Computed values

Task: estimate the HSE06@PBE result for GaBAsP (space group R3m, rhombohedral) (-0.75% uniaxial strain along [1-100]).
Answer: calculated E_gap 1.27 eV

Task: estimate the DFT (PBE) result for Tm3MnRu (space group P63/m, hexagonal).
Answer: unit-cell parameter a 7.630 Å and unit cell dimension c 4.810 Å

Task: estimate the PBE+D3 result for SnSiO4 (space group P-421m, tetragonal) (+1.5% biaxial strain in the (001) plane).
Answer: electron band mass 0.26 m0

Task: estimate the PBE+U result for Mg5ZrCr4O15 (space group Pmm2).
Answer: magnetization M 0.00 μ_B/atom

Q: What does PW91 give for CdMgTe2 (space group P3m1, trigonal)?
A: The bulk modulus K is 36 GPa.

Task: estimate the PET-OMat-S+D3(BJ) (machine-learned potential) result for NbCl2Br2 (space group Cm, monoclinic) (remark: without LO-TO splitting).
Answer: highest Γ-point phonon frequency 362 cm^-1

Task: estimate the DFT (PBEsol) result for In2O3 (indium sesquioxide) (space group P-3m1, trigonal).
Answer: electron band mass 0.11 m0
Experiment gives In2O3 (Ia-3) an electron mass of 0.3 m_e (crystalline).

Task: estimate the DFT-LDA result for HfTiNb2O8 (space group I-42m, tetragonal).
Answer: highest spin moment of any atom 0.165 μ_B

Task: estimate the PBE+U result for Gd2Ru12As7 (space group P-3).
Answer: unit-cell parameter a 9.844 Å and unit cell dimension c 3.987 Å

Q: What does DFT (PBEsol) give for ScGaO3 (space group Pm-3m)?
A: The calculated density is 5.154 g/cm^3, the mean NN distance is 2.026 Å, the unit-cell parameter a is 3.742 Å and the mean Sc-site bond distance (CN = 12) is 2.646 Å.

Q: What does DFT (PBEsol) give for a sheet of MoSTe (+1% uniaxial strain along a shortest lattice vector) (remark: doubtful)?
A: The EA is 4.81 eV.

Task: estimate the r2SCAN meta-GGA result for In3AlP4 (space group P-43m, cubic) (-2.4% biaxial strain in the (001) plane).
Answer: hole conductivity effective mass (directional harmonic mean) 0.272 m0, E_strain 9.477 meV/atom and mean in-plane stress (negative in compression) -2.667 GPa

Q: What does rev-vdW-DF2 give for AgCuAl2 (space group P2/m, monoclinic) (+2.4% biaxial strain in the (001) plane)?
A: The mean atomic volume is 15.5 Å^3/atom.

Task: estimate the DFT-LDA result for PtAu3Sn4 (space group P2/m, monoclinic).
Answer: density of states within about 0.2 eV of the Fermi energy 0.344 states/eV per atom

Q: What does DFT (PBE) give for CdZnO2 (space group P3m1, trigonal) (-2.4% biaxial strain in the (0001) plane)?
A: The mean atomic volume is 14.3 Å^3/atom.

Q: What does DFT (PBEsol) give for elemental gallium-I (+1% uniaxial strain along [010])?
A: The softest optical mode frequency at q = 0 (negative if unstable) is 68.86 cm^-1.

Q: What does r²SCAN+rVV10 give for HfSn3S7Se (space group Pm, monoclinic) (+2% uniaxial strain along [100])?
A: The E_strain is 3.037 meV/atom and the σ (uniaxial, tension positive) is 2.159 GPa.

Task: estimate the PET-MAD-S 1.6 (machine-learned potential) result for MgCd3Zn2S6 (space group P3m1, trigonal) (remark: without LO-TO splitting).
Answer: highest Γ-point phonon frequency 400 cm^-1

Q: What does Tersoff (force field) give for Ge3Si5 (space group Pmm2, orthorhombic)?
A: The mean atomic volume is 21.0 Å^3/atom.

Task: estimate the DFT (PBEsol) result for GdYPt2Sn2 (space group R3m).
Answer: mean atomic volume 23.8 Å^3/atom

Task: estimate the MACE-MPA-0 (machine-learned potential) result for ScInN2 (space group P3m1, trigonal) (+1.2% biaxial strain in the (0001) plane).
Answer: E_strain 2.731 meV/atom and mean in-plane stress (negative in compression) 2.328 GPa

Q: What does DFT (PBEsol) give for BaAl2HfO6 (space group I-42m, tetragonal)?
A: The mean atomic volume is 10.6 Å^3/atom.

Task: estimate the PET-OMAD-S (machine-learned potential) result for TaN (tantalum(III) nitride) (space group P-6m2, hexagonal) (on the lattice of WN).
Answer: elastic stiffness c44 220.8 GPa

Q: What does PBE+D3(BJ) give for MgO (magnesium monoxide) (space group Fm-3m, cubic)?
A: The calculated E_gap is 4.80 eV.
Experiment gives MgO (Fm-3m) a band gap of 7.7 eV (approximate).